| Formula | Space group | Case | Method | Remark | Result |
|---|---|---|---|---|---|
| Ge(100)-(2×1):H, one H per surface dimer atom | - | reaction Ge-H* + Zr(NMe2)4 → Ge-NMe2* + ZrH(NMe2)3 (ligand's swap with surface hydrogen), 1.28 nm² cell | transition-state theory on HSE06-D3(BJ)//r²SCAN+rVV10 | not checked against measurements; the products lie above the transition state | log10 k (s⁻¹) for barrier crossing from the adsorbed state, 100 °C 1.7; log10 k (s⁻¹) for barrier crossing from the adsorbed state, 200 °C 3.8; log10 k (s⁻¹) for barrier crossing from the adsorbed state, 300 °C 5.1; log10 k (s⁻¹) for barrier crossing from the adsorbed state, 400 °C 6.1 |
| TaCl5 adsorbed on the hydroxylated bixbyite In2O3 (111) surface (3.4 bridging OH nm⁻²) | - | coverage 0.56 per nm², intact | r²SCAN+rVV10 | a bond of the surface opens | E_def,surf 3.75 eV; E(adsorbate in adsorbed geometry) − E(relaxed free adsorbate) 2.50 eV; interaction energy of adsorbate and substrate frozen in their adsorbed geometries -9.49 eV; nonlocal dispersion component of E_ads -0.53 eV; change in zero-point vibrational energy on adsorption 0.01 eV; harmonic wavenumber of the highest-frequency adsorbate mode 381 cm-1 |
| defect complex of an oxygen vacancy and an added sulfur atom near the a-La2O3/a-SiO2 heterointerface | - | 0.5 Å into the amorphous La2O3 from interface 1 | TASK | one site in one model; a metastable level in HSE06; the glass itself may hold the carrier; the same calculation in HSE06 missed its lab check | (+1/0) charge transition level above the VBM of amorphous La2O3 0.08 eV |
| parallel bilayer of MgBr2 with its upper layer shifted 5/12 of the cell's long diagonal from AbC CaB stacking | - | sites lettered from the bottom, anions in capitals, AbC AbC is at 1/3 | r²SCAN+rVV10 | not checked against measurements | total energy referenced to the AbC AbC stacking order 6.42 meV per unit cell; interlayer distance between facing atomic planes 3.349 Å |
| bare TiN(100) slab | - | one impact of a neutral 5 eV Cl atom, incident along the normal, on a line that passes 1.08 Å from N at the top and 1.12 Å from Ti 0.2 Å below the top, slab at 0 K, depths below the host's highest atom, negative above it | r²SCAN molecular dynamics | one trajectory, not a mean | E_kin,slab(t = 91.7 fs) 3.24 eV; E_kin,slab(t = 107.9 fs) 2.97 eV; E_kin,slab(t = 128.3 fs) 2.93 eV; E_kin,slab(t = 150.7 fs) 2.50 eV; E_kin,slab(t = 173.1 fs) 2.71 eV; E_kin,slab(t = 215.2 fs) 2.18 eV |
| monoclinic hafnium oxide | No. 14 | complex of substitutional Al on the Hf site and Cu in an interstitial position (Al_Hf–Cu_i), charge -1, spin 1/2, about C1 symmetry, nucleus: Hf with 7 O at 2.04 to 2.27 Å, 4.53 Å from the atom with the most spin | HSE | this charge is never the stable one | site spin magnetisation (Voronoi-cell integration) 0.015 electrons; s-orbital spin population in the atom's PAW sphere 0.001 electrons; p-projected spin magnetization within the atom's PAW sphere 0.001 electrons; d contribution to the site's PAW-sphere spin magnetisation 0.014 electrons |
| perovskite CaTiO3 with 6 Nd for Ca and 6 Al for Ti in 8 formula units | - | one quasi-random cell, stress-free, space group Pm, pseudocubic axes a ≤ b ≤ c | GGA-PBEsol | not checked against measurements; includes local shifts around the defects | average polar shift of Ti in the a direction 0.000 Å; average polar displacement of Ti along b 0.047 Å; mean polar displacement Δ_Ti along c 0.054 Å; ionic polarisation using formal charges 0.8 μC/cm² |
| bilayer of a-HfO2 on top of a-Al2O3 | - | Al atom (bonded to 5 O at 1.71 to 2.08 Å; 3.2 Å from the defect's centre; 0.8 Å into the amorphous Al2O3 from the interface) at an O vacancy (charge +2; 0.1 Å into the amorphous Al2O3 from the interface) in a stack | PBEsol ΔSCF on HSE06 geometries | atoms' shifts narrowly missed their lab check; one small model of the interface; includes a wider rearrangement of the stack; atoms move off their sites; a lower structure may be missing; the frozen core made Al's shifts 12% off in test molecules | Al 2p core-electron binding energy shift (ΔCEBE), zeroed at the interior average of the amorphous Al2O3 film without the defect -0.19 eV; Al 2p core-level shift in the initial-state approximation, relative to the average for atoms inside the amorphous Al2O3 in the absence of the defect 0.02 eV; Al 2p CLS, screening part (ref. mean line inside defect-free a-Al2O3) -0.21 eV |
| AlClI2 adsorbed on the ZrAl3(110) surface, D0₂₃ structure, Al-terminated | - | - | RPBE//rev-vdW-DF2 | the same calculation in rev-vdW-DF2 missed its lab check on binding energies; some starts fell apart, so it may be short-lived | G_ads (harmonic), 10 Pa, 200 °C -0.16 eV; G_ads (harmonic), 10 Pa, 300 °C 0.11 eV; G_ads (harmonic), 10 Pa, 400 °C 0.38 eV |
| the aqueous cleavage of the Si-Si bond of SiH(SiH3)(OH)-SiH3 (a cluster model of silicon) by OH⁻ with N(CH3)4⁺ | - | 3 further explicit waters, etchant at 1 mol/L, its parts already together, associative path | PBE0-D3(BJ)/SMD//B3LYP-D4 | this method missed its lab check | reactant-complex free energy at 25 °C, referenced to the free reactants -22.4 kJ/mol; ΔG at 25 °C from the separated reactants to the first transition state (Si–O bond formation with hydrogen transfer) 35.4 kJ/mol; Gibbs free energy of the first intermediate (adduct) relative to the separated reactants at 25 °C 12.2 kJ/mol; Gibbs free energy of TS2 (Si–Si bond cleavage) relative to the separated reactants at 25 °C 15.9 kJ/mol; Gibbs free energy change at 25 °C from the separated reactants to the second intermediate, with the bond broken and a new group bonded to the central atom -7.2 kJ/mol; ΔG‡ for H transfer via TS3 measured from the separated reactants at 25 °C -8.8 kJ/mol |
| amorphous Ga-Zn oxide (Ga:Zn = 2:1) | - | O atom (bonded to 3 Ga and 1 Zn at 1.95 to 2.09 Å), defect-free, quenched sample 5 | HSE06 on r²SCAN geometries | such values missed their lab check; a learned potential made the glass | electric quadrupole coupling constant C_Q of the O-17 nucleus 2.02 MHz |
| individual Sn atom on the (100) surface of Ta | - | - | transition-state theory on PBEsol with r²SCAN+rVV10's prefactor | the same calculation in r2SCAN+rVV10 missed its lab check on barriers; the prefactor is assumed, and may be tenfold off | Γex per path for adatom exchange with a surface atom at 25 °C 1e-23 s⁻¹; Γex per path for adatom exchange with a surface atom at 100 °C 1.4e-16 s⁻¹; Γex per path for adatom exchange with a surface atom at 250 °C 2e-08 s⁻¹; Γex per path for adatom exchange with a surface atom at 400 °C 0.00066 s⁻¹ |
| the reactant complex of the gas-phase oxidative addition RhCl(PF3) + PH3 → RhH(PH2)Cl(PF3) | - | triplet | ωB97M-V//ωB97X-D3(BJ) | not checked against measurements | enthalpy minus the summed enthalpies of the isolated reactants, all at 298 K -91.9 kJ/mol |
| conversion of aqueous [Cr(C2H8NO)(OH)(H2O)4]³⁺ into [Cr(C2H6NO)(H2O)4]²⁺, H2O and H⁺ | - | ligand, in any protonation state: ethanolamine | ωB97M-V/SMD//B3LYP-D4 with 12 explicit outer waters | this method missed its lab check; the method's mean absolute error on like measurements is 1.6 log units | dissociation constant (pKa, 25 °C) 0.8; ΔrG° at 25 °C 4.4 kJ/mol |
| amorphous Y2O3 | - | reaction Y-O + H2 → Y-H + H-O of one molecule with one Y-O bond, at one 2.29 Å bond picked as typical, with the attacked Y bonded to 6 O, and the leaving O to 4 Y at angles of 99°, 114° and 120° to the bond | PBE0-D3(BJ) on r²SCAN+rVV10 geometries | the same calculation in r2SCAN+rVV10 missed its lab check on reaction energies; a learned potential made the glass; other bonds change too; the search is unsure in glasses with a metal; the molecule splits at another bond first; the attacked bond doesn't fully break | reaction energy ΔE referenced to the isolated molecule and the bare glass, negative if favorable 0.93 eV |
| Mo(C6H6)2 adsorbed on the Mo(321) surface precovered with 10.8 × 10^14 NH/cm² | - | 1.67 nm² cell | optB88-vdW//rev-vdW-DF2 | the same calculation in rev-vdW-DF2 missed its lab check on clean surfaces; an adsorbed state may be short-lived; it may split as it lands; an adsorbate's ring lies on the surface, and has nearly left its metal; it binds differently on the clean surface | adsorption energy relative to that on the clean surface (positive = destabilized) 4.29 eV |
| bilayer of H-WSTe (S-W-Te from the bottom) in AbA BaB stacking | - | sites lettered from the bottom, anions in capitals | r²SCAN+rVV10 | not checked against measurements; rough, as the gap is nearly or fully closed | calculated VBM–CBM gap 0.04 eV |
| cubic BAs | F-43m | interstitial H, net spin 1 μB at charge 0 and 0 μB at charge -1, in a metastable form at charge -1 | HSE | such energies were too low in their lab check | photon energy of vertical emission on electron capture at charge 0, if radiative 0.17 eV; vertical excitation energy from the defect level to the CBM, initial charge state -1 0.51 eV; Eem^vert (h⁺ capture, initial q = -1) 1.32 eV; vertical absorption energy for exciting a valence band electron to the defect at charge 0 1.66 eV |
| second saddle point along the reaction coordinate for Ta–O cleavage by HF2⁻ in water (Ta2O5 modeled as a TaO(OH)2-OTaO(OH)2 cluster) | - | 6 further explicit waters, etchant at 1 mol/L, a path on which the metal first binds the new group; at this point: Ta-F forms and 2 H transfers | B3LYP-D4/C-PCM | - | Ta-O bond distance (bond to the leaving group) 1.930 Å; imaginary frequency (absolute value) 68 cm-1; r(Ta–F, forming) 3.203 Å; bond angle between the attacking and departing groups 72 degrees |
| non-crystalline In–Ga–Zn oxide with [In]:[Ga]:[Zn] = 3:2:1 | - | Ga atom (bonded to 4 O; 3.05 Å from the defect) at an O vacancy (charge 0; the missing O was bonded to 2 In and 1 Ga; nearest metals In at 1.7 Å, In at 1.9 Å, Ga at 2.6 Å, Ga at 3.1 Å and Ga at 3.4 Å) | HSE06 on r²SCAN geometries | such values missed their lab check; a learned potential made the glass | C_Q (e²qQ/h) of ⁷¹Ga -21.5 MHz |
| SiO2 on biaxially strained Si0.75Ge0.25(110) (in-plane lattice constant of Si) | - | Si dangling bond (backed by three Si, a centre of the Pb family) near the interface, 0.9 Å into the Si0.75Ge0.25 from interface 1, total charge 0, reaction: Si• + H2S → Si-SH + H | HISS | one path at one site in one model; the bonds that change differ from those named; the released atom ends up bonded, not free; not checked against measurements | transition-state energy relative to the isolated neutral dangling bond and gas-phase H2S 1.31 eV |
| gaseous Si2Cl6 | - | name: hexachlorodisilane (HCDS) | binary-encounter-Bethe (BEB) theory on G0W0 levels//ωB97X-D3(BJ) | not checked against measurements | total electron-impact ionization cross section at 12 eV 0.135 Å²; total electron-impact ionization cross section at 15 eV 2.73 Å²; total electron-impact ionization cross section at 20 eV 9.06 Å²; total electron-impact ionization cross section at 30 eV 17.6 Å²; total electron-impact ionization cross section at 50 eV 24.1 Å²; total electron-impact ionization cross section at 70 eV 25.1 Å² |
| isolated W adatom at the B-type step (triangular microfacet) on Ir(111) | - | - | transition-state theory on RPBE with r²SCAN+rVV10's prefactor | the same calculation in r2SCAN+rVV10 missed its lab check on barriers; the search for paths was incomplete; the adatom is metastable, as it's lower once it enters or rearranges the surface; a saddle lies slightly off the traced path | terrace hopping rate per path at 25 °C 50 s⁻¹; terrace hopping rate per path at 100 °C 7300 s⁻¹; terrace hopping rate per path at 250 °C 2.2e+06 s⁻¹; terrace hopping rate per path at 400 °C 5.1e+07 s⁻¹ |
| α-gallium nitride | - | complex of substitutional Li on the Ga site and substitutional O on the N site (Li_Ga–O_N), charge 0, spin 1/2, about Cs symmetry, nucleus: N with 3 Ga at 1.94 Å, with the most spin | r²SCAN on HSE06 geometries | - | ¹⁴N nuclear quadrupole coupling constant 3.60 MHz; site spin magnetisation (Voronoi-cell integration) 0.698 electrons |
| TiO2 | P42/mnm | rutile-type structure, in shear on (110) along [001], other stresses relaxed | HSE06 on r²SCAN geometries | past the first instability in r2SCAN; on a coarse k-mesh that may miss the band edges | bandgap at the r2SCAN peak stress 2.92 eV |
| amorphous indium-zinc oxide (1:3 In:Zn) | - | Zn atom (bonded to 4 O; 3.60 Å from the defect) at interstitial H (charge +1; as a hydroxyl; nearest metals Zn at 2.4 Å, Zn at 2.5 Å, In at 2.6 Å, In at 2.7 Å and In at 2.7 Å) | r²SCAN | such values missed their lab check; a learned potential made the glass | C_Q(⁶⁷Zn) 20.0 MHz; EFG tensor asymmetry 0.43 |
| the reaction Co(Cp)* → Co(cyclo[CCHCHCHCH])* + H* on Co/Si-terminated CoSi2(110) | - | - | RPBE//rev-vdW-DF2 | - | barrier height from the adsorbed reactant to the transition state 0.93 eV |
| clean (111) surface of rhodium | - | O atom (bonded to Mo) of intact adsorbed MoOCl4, coverage 1.01 per nm² | r²SCAN on r²SCAN+rVV10 geometries | at best metastable, as a reacted form is lower; a charge-transfer final state, so the main line may lie higher | O Bader charge (core-hole state, incl. hole charge) -0.56 e; number of electrons gained by the adsorbate on core-hole formation from Bader analysis, which overestimates the charge transfer 0.95 |
| hydroxylated alpha-phase Al2O3 (0001) with 15.3 × 10¹⁴ bridging OH groups per cm² | - | C atom (in a molecule with no bond to the surface; bonded to 2 H and 2 C; one of 2 alike) of intact adsorbed tricarbonyl(1,3-cyclohexadiene)ruthenium, coverage 0.73 per nm² | r²SCAN ΔSCF on r²SCAN+rVV10 geometries | not checked against measurements | core-level C 1s binding-energy shift (relative to C bonded to 2 H and 2 C in gaseous Ru(chd)(CO)3) -0.79 eV; initial-state part of the C 1s shift (relative to C bonded to 2 H and 2 C in gaseous Ru(chd)(CO)3) -0.19 eV; final-state (screening) part of the C 1s shift (relative to C bonded to 2 H and 2 C in gaseous Ru(chd)(CO)3) -0.60 eV |
| hexagonal La2O3 | P-3m1 | Zr on La's site next to interstitial O, charge +1, on the O site with 6 La at 2.73 Å, atom: Zr with 6 O at 2.08 to 2.27 Å, part of the defect | r²SCAN ΔSCF | such values missed their lab check, which had only other elements | Zr 3d BE shift referenced to the zirconium-on-lanthanum defect with charge +1 -0.04 eV; initial-state contribution to the Zr 3d core-level shift relative to substitutional Zr on the La site in charge state +1 -0.08 eV; core-hole screening contribution to the Zr 3d binding-energy shift with respect to substitutional Zr_La with charge +1 0.04 eV |
| amorphous In-Ga-Zn oxide (In:Ga:Zn = 2:2:1) | - | In atom (bonded to 6 O; to 5 O without the defect; 2.98 Å from the defect) at interstitial H (charge +1; as a hydroxyl; nearest metals In at 2.7 Å, Zn at 2.9 Å, In at 3.0 Å, Zn at 3.0 Å and In at 3.0 Å) | r²SCAN | not checked against measurements; a learned potential made the glass; includes a lasting rearrangement of the glass; without the cell's charged background, about 0.2 eV higher per unit of positive charge; with the core hole its sign may differ | In 1s BE shift (initial state only) vs. mean In BE of the defect-free film -0.24 eV; defect-induced initial-state shift in the In 1s binding energy of the same atom 0.10 eV |
| (001)-oriented polar orthorhombic Hf0.5Zr0.5O2 (space group Pca2_1) between short-circuited oxygen-terminated IrO2(100) electrodes | - | 10 cation planes thick, ordered alloy, rutile IrO2 strained to fit the film, abrupt single-domain model, polarization counted from cubic fluorite | PBEsol on r²SCAN+rVV10 geometries | the same calculation in HSE06 missed its lab check; the film became distorted at an interface | φBn at the interface where P points from the electrode into the film 3.15 eV; electron barrier height for polarization directed toward the interface 1.27 eV; EF − EV at the interface that the polarisation points away from 0.86 eV; hole Schottky barrier height with polarization pointing toward the interface 2.75 eV |